Simulation summary

Task: estimate the PET-OMat-S (machine-learned potential) result for Mo₂Ta [#164].
Answer: formation energy -0.11 eV atom⁻¹

Task: estimate the GGA-PBEsol result for L11 AgPt [#166].
Answer: formation energy -0.05 eV atom⁻¹